First-principles data

| Compound | Symmetry | System | Theory | Remark | Result |
|---|---|---|---|---|---|
| α-cristobalite SiO2(101) with 4.9 single silanols per nm² | - | ordered monolayer of the silanetriol C2H8O3Si (O-H* + R-Si(OH)3 → O-Si(OH)2R* + H2O, R = ethyl), 2.45 molecules per nm², 1 per cell | rev-vdW-DF2 | not checked against measurements; the silanes aren't cross-linked | ΔE_rxn per molecule (vs uncoated surface + gas, negative if favourable) -0.93 eV; grafting energy per unit area from the vapour onto the ungrafted surface (negative = favourable) -2.3 eV/nm² |
| As-substituted Si3Ge (P-4m2, 0.694% of Si atoms replaced, dopant density 2.5×10²⁰ cm⁻³) | - | ordered alloy, periodic array of neutral dopants, site beside 2 Si and 2 Ge, at the undoped r2SCAN lattice, site symmetry mm2, no spin-orbit coupling | TASK on r2SCAN geometries | not checked against measurements; another form is close in energy, and other methods may prefer it | VBM energy of the doped crystal relative to the pristine VBM, after alignment at the host cores -0.016 eV; unfolded spectral weight of the valence band maximum 99 %; fraction of the valence band edge state on arsenic 0.4 %; energy shift of the bottom of the conduction band on doping, with the cores of the host atoms lined up -0.032 eV; CBM spectral weight 100 %; CBM weight on As 0.8 % |
| gas-phase reaction Ru(iPr-amd)2 → Ru(iPr-amd) + iPr-amd | - | iPr-amd: N,N'-diisopropylacetamidinato | a collision-limit estimate on r2SCAN-D4//PBE0-D3(BJ) | not checked against measurements; a ground state's spin is unsure | upper-bound log10 k(p→∞) at 200 °C, with k in s⁻¹ -24.0; upper-bound log10 k(p→∞) at 300 °C, with k in s⁻¹ -15.9; upper-bound log10 k(p→∞) at 400 °C, with k in s⁻¹ -10.3 |
| (0001)-oriented β-Si3N4 with surface concentrations of 6.0 × 10¹⁴ NH2/cm² and 6.0 × 10¹⁴ NH/cm² | - | C atom (in C2H7NSi; bonded to 3 H and N; one of 2 alike) of the adsorbed product of the step N-H* + N-SiH(NMe2)2* → (N)2SiH(NMe2)* + HNMe2 (earlier: SiH(NMe2)3 binds at N-H and loses NMe2 as HNMe2), coverage 0.67 per nm² | r2SCAN ΔSCF on r2SCAN+rVV10 geometries | its lab check passed, but had no case like this; the product may have lower forms | C 1s binding energy (referenced to the vacuum level of the adsorbate-free surface, calibrated to one measured line) 289.94 eV |
| bare amorphous InGaZnO4 | - | N atom (bonded to 2 C and Hf, and to Ga of the surface) of intact adsorbed HfCp(NMe2)3, coverage 0.86 per nm² | r2SCAN ΔSCF on r2SCAN+rVV10 geometries | not checked against measurements; one small patch, and a learned potential made the glass | XPS N 1s chemical shift referenced to N bonded to 2 C and one Hf in gaseous tris(dimethylamido)cyclopentadienylhafnium 1.19 eV; initial-state contribution to the N 1s core-level shift relative to N bonded to 2 C and Hf in gas-phase HfCp(NMe2)3 2.30 eV; relaxation contribution to the N 1s XPS chemical shift relative to nitrogen bonded to 2 C and one Hf in gas-phase tris(dimethylamido)cyclopentadienylhafnium -1.11 eV |
| Cu | Fm-3m | Mo_Cu + B_i defect complex, 108-site supercell | r2SCAN meta-GGA | - | Mo–B distance in the lowest-energy configuration found 2.01 Å |
| amorphous La2O3 | - | reaction La-O + HF → La-F + H-O of one molecule with one La-O bond, at one 2.39 Å bond picked for a low transition state and for a low product, with the attacked La bonded to 6 O, and the leaving O to 3 La at angles of 105° and 106° to the bond | rev-vdW-DF2 on r2SCAN+rVV10 geometries | the same calculation in r2SCAN+rVV10 missed its lab check on reaction energies; a learned potential made the glass; other bonds change too; the search is unsure in glasses with a metal; the molecule falls apart with no barrier; the attacked bond doesn't fully break | energy of the product minus that of the free molecule plus the empty glass -2.91 eV |
| bare Ru(0001) surface | - | reaction SiH3(NiPr2) → SiH2(NiPr2)* + H* (SiH3(NiPr2) = (diisopropylamino)silane) at a full inhibitor layer of aniline (bound by aniline → C6H6N* + ½ H2; 1.9 per nm²), less one molecule per cell,, 1.57 nm² cell | optB88-vdW//r2SCAN+rVV10 | not checked against measurements; other bonds change too | energy of the adsorbed products relative to the separated reactants -3.79 eV |
| bare monoclinic HfO2(-111) | - | ligand transfer O* + NbCl5 → O-NbCl4* + Cl*, which hands Cl to a top Hf atom (originally bonded to 6 O), 1.31 nm² cell | ωB97M-V//r2SCAN+rVV10 | not checked against measurements | adsorption energy E_ads prior to reaction, with negative values for exothermic adsorption -3.67 eV; reaction energy with the separated reactants as the zero of energy -3.97 eV; reaction energy from the separated reactants to the product, at the best site found -4.23 eV |
| gaseous ZrCl3(NC4H8) | - | name: trichloro(pyrrolidino)zirconium | ωB97X-D3(BJ) | - | shortest Zr–Cl bond length (central atom to ligand) 2.338 Å; maximum Zr–Cl distance (central atom to ligand) 2.353 Å; Zr–N interatomic distance 1.961 Å; smallest Cl–Zr–Cl bond angle 110 deg; maximum bond angle θ(Cl-Zr-Cl) 114 deg; min ∠Cl-Zr-N 106 deg |
| gaseous WO2(NH2) | - | name: amidodioxotungsten | r2SCAN-D4//ωB97X-D3(BJ) | not checked against measurements | vertical IE 9.24 eV; adiabatic IP 8.58 eV; vertical electron affinity 1.49 eV; adiabatic electron affinity 1.63 eV; anion VDE 1.72 eV |
| decomposition step of surface-bound cyclic C(CCH)CHCHCHCHCH to cyclic C(CCH)CCHCHCHCH plus adsorbed H on Mo(110) | - | - | rev-vdW-DF2 | not checked against measurements | reaction energy at infinite separation of the adsorbed species 0.17 eV |
| amorphous In-Ga oxide (In:Ga = 3:1) | - | O atom (bonded to 4 In; 3.61 Å from the defect) at interstitial H (charge -1; as H on metal; nearest metals In at 1.8 Å, In at 2.0 Å, Ga at 3.3 Å, Ga at 3.4 Å and Ga at 3.5 Å) | LAK on r2SCAN geometries | such values missed their lab check; a learned potential made the glass; usually not the lowest form at this charge; includes a lasting rearrangement of the glass | ¹⁷O QCC (C_Q) 1.83 MHz |
| Σ13 (111) twist grain boundary in diamond-cubic Si | - | - | r2SCAN meta-GGA | not checked against measurements | E_GB 0.611 J/m^2; BFV (boundary free volume per unit area) 0.12 Å |
| C54 TiSi2(001) under a thin melt-quenched Ru layer | - | layer of 30 atoms per nm², mean of 2 samples, 157 Å² surface cell, with a the shortest axis and c the longest | r2SCAN + Boltzmann transport | this method missed its lab check on pure metals; a learned potential made the layer; the bare face reconstructs in this cell; so thin a layer can crystallize, which makes the result depend on the cell | diffusivity of surface scattering, 1 - p (0 if perfectly specular) 0.623; surface-scattering contribution to the resistivity–thickness product per surface, thick-film limit, averaged over current directions 10.23 μΩ cm nm; resistivity increase due to surface scattering times film thickness, per surface, for thick films carrying current along [100] 10.92 μΩ cm nm; resistivity increase due to surface scattering times film thickness, per surface, for thick films carrying current along [010] 9.53 μΩ cm nm |
| electron-impact ion-pair formation from gas-phase GaH(OH) yielding GaH⁺ and OH⁻ | - | - | ωB97M-V//ωB97X-D3(BJ) | not checked against measurements | reaction threshold energy from thermochemistry at 0 K 9.59 eV |
| a free-standing (100) film of 6 cation layers cut from non-polar orthorhombic (Pbcn) ZrO2 | - | indexed on a 5.0 × 5.6 × 5.2 Å cell, in-plane lattice relaxed, with areas as cut, bare | one-shot HSE06 on r2SCAN+rVV10 orbitals and geometries | not checked against measurements; the Pbcn crystal isn't quite a minimum; the film left that phase as it relaxed, and what it became depends on the search; the k-mesh can miss a band edge | surface ionization potential on the side where the vacuum level lies higher 8.34 eV; depth of the valence band maximum below the lower of the two surface vacuum levels 8.08 eV; electron affinity referenced to the higher of the slab's two vacuum levels 3.33 eV; electron affinity relative to the lower of the film's two vacuum levels 3.07 eV; computed energy gap (counting any surface states) 5.0 eV |
| a-InGaZnO (In:Ga:Zn = 1:1:2) | - | Zn atom (bonded to 5 O; 3.03 Å from the defect) at interstitial H (charge +1; as a hydroxyl; nearest metals Ga at 2.5 Å, Zn at 2.6 Å, Zn at 2.6 Å, Ga at 2.7 Å and In at 2.7 Å) | r2SCAN meta-GGA | such values missed their lab check; a learned potential made the glass | nuclear quadrupole coupling constant C_Q of ⁶⁷Zn -33.4 MHz; EFG tensor asymmetry 0.81 |
| SiOCN (amorphous, 11 at% H, model formula Si40O40N18C10H14) | - | reaction Si-O + H2O → Si-OH + H-O of one molecule with one Si-O bond, at one 1.65 Å bond picked for a low transition state, with the attacked Si bonded to 2 O and 2 N, and the leaving O to 2 Si at an angle of 134° to the bond | transition-state theory on r2SCAN+rVV10 | not checked against measurements; the glass is a bond-switching model; no tunnelling or back reaction | log10 prefactor (s⁻¹, incl. ZPE term, 900 °C) 11.5 |
| loss of one F atom from adsorbed SiF2I2 to the surface, forming SiFI2* and F*, on Si-terminated NiSi2(111) | - | - | RPBE//rev-vdW-DF2 | only an estimate, as no saddle converged; the reactant is unbound in this method, so this means little | intrinsic activation energy of the surface step, from the adsorbed reactant 0.77 eV |
| atomic nitrogen adsorbed as a layer on Rh(211) | - | 1.07 nm² cell | r2SCAN+rVV10//rev-vdW-DF2 | the surface itself rearranges; the slab's lower magnetic state isn't used | mean energy of formation per adsorbate from N2(g) at 9.4 per nm² -0.18 eV; mean energy of formation per adsorbate from N2(g) at 13.1 per nm² 0.22 eV; mean energy of formation per adsorbate from N2(g) at 18.7 per nm² 0.68 eV |
| isolated neutral Mg–W diatomic system | - | lowest electronic state found, spin-unrestricted | scalar-relativistic r2SCAN | - | ⟨S**2⟩ at r = 2 Å 12.02; ⟨S**2⟩ at r = 2.2 Å 12.02; ⟨S**2⟩ at r = 2.4 Å 12.02; ⟨S**2⟩ at r = 2.6 Å 12.03 |
| CH3Br on Si-terminated C54-TiSi2(111) | - | - | detailed balance with unit sticking on rev-vdW-DF2 | this method missed its lab check on binding energies | log10 of the rate constant for desorption in s⁻¹ at 200 °C 11.4; log10 of the rate constant for desorption in s⁻¹ at 300 °C 12.0; log10 of the rate constant for desorption in s⁻¹ at 400 °C 12.3 |
| Sb in place of one W atom 4.4 Å below the W(110) surface | - | - | BEEF-vdW on rescaled rev-vdW-DF2 geometries | the same calculation in rev-vdW-DF2 missed its lab check on pure metals | substitution energy E_sub with SbH3 gas minus 3/2 H2 as the Sb reservoir and solid W as the W reservoir 0.84 eV |
| Ir(111)-(2×2) with 0.25 ML of O in fcc sites | - | surface Ir atom (bonded to 9 Ir, and to F of the adsorbate; 1.2 Å below the adsorbate-free surface's top heavy atom) beside reacted hexafluorobutadiene (split into F (on Ir) and C4F5 (on Ir and O)), coverage 0.98 per nm² | r2SCAN ΔSCF on r2SCAN+rVV10 geometries | its lab check passed, but had no case like this; other products may be lower | Ir 4f7/2 XPS peak position on a Fermi-referenced binding-energy scale calibrated with one measured line 60.78 eV; Ir 4f7/2 relative binding energy (substrate line set to zero) -0.03 eV; Ir 4f7/2 BE shift from the substrate line (initial-state part only) -0.05 eV; ΔBE_final(Ir 4f7/2) vs. substrate peak 0.02 eV |
| gas-phase reaction SiCl3N(CH3)2 → CH3NCH2 + SiHCl3 | - | - | CCSD(T)//PBE0-D3(BJ) | not checked against measurements | reaction enthalpy at 298 K 164.2 kJ mol⁻¹ |
| polar Pca2₁ phase of HfO2 with 12.5 cat.% Gd and 12.5 cat.% Nb | - | stress-free, one quasi-random Hf24Gd4Nb4O64 cell, uniform polarization reversal with the polar and spacer layers swapping roles | DFT-LDA | not checked against measurements | switching barrier E_b 45.5 meV per formula unit; relative energy of the reversed state (initial state = 0, dopants not redistributed) -7.0 meV per formula unit; P_sp (half the switching charge along c) 55.8 μC cm⁻² |
| gas-phase silylation IrCp(CO)2 + SiH4 → Ir(SiH3)(CO)2 + CpH | - | - | ωB97X-D3(BJ) | - | ΔS_TS (298 K, 1 bar, singlet, step 2 of 2, vs. separated reactants) -139.0 J/(mol K); ΔZPVE (TS minus isolated reactants, singlet PES, step 2 of 2) -1.7 kJ mol⁻¹ |
| bond scission in cyclo[C(CH2CH3)(SiH3)CHCHCHCH]* giving (EtCp)* and SiH3* on the Ni-terminated (100) facet of δ-Ni2Si (cell edges b < a < c) | - | - | RPBE//rev-vdW-DF2 | not checked against measurements | reaction energy at infinite separation of the adsorbed species -0.56 eV |
| In-Zn-O in the amorphous phase (In:Zn at. ratio 1:1) | - | In atom (bonded to 5 O; 3.97 Å from the defect) at interstitial H (charge -1; as H on metal; nearest metals Zn at 1.7 Å, Zn at 1.8 Å, In at 2.2 Å, Zn at 3.3 Å and Zn at 3.3 Å) | r2SCAN meta-GGA | not checked against measurements; a learned potential made the glass; usually not the lowest form at this charge; includes a lasting rearrangement of the glass; without the cell's charged background, about 0.2 eV higher per unit of positive charge; with the core hole its sign may differ | In 1s binding energy shift in the initial-state approximation, relative to the In mean in the pristine film -0.13 eV; In 1s binding energy shift in the initial-state approximation, relative to the same atom without the defect -0.34 eV |
| SnO2 (P42/mnm) with Ta on 6.25% of the Sn sites (1.7×10²¹ cm⁻³) | - | periodic array of neutral dopants, at the undoped r2SCAN lattice, no spin-orbit coupling | r2SCAN meta-GGA | the same calculation in HSE06 missed its lab check | Burstein–Moss shift ΔE_BM (undoped host, rigid bands, same electron concentration) 1.818 eV; optical effective mass of the undoped host in the rigid-band approximation at the same electron concentration 0.454 m_0; unscreened plasma energy E_p for an equal density of conduction electrons in the frozen band structure of the undoped crystal 2.29 eV |
| Mo(CO)6 adsorbed on bare NiSi(010), in the setting Pnma, whose b is the shortest axis | - | coverage 0.89 per nm², intact | r2SCAN+rVV10 | not checked against measurements; the thin slab distorts; the surface is metastable, as it has a lower form; at best metastable, as a reacted form is lower in r2SCAN+rVV10; a bond of the surface opens | energy of adsorption, negative when adsorption is favorable -1.80 eV |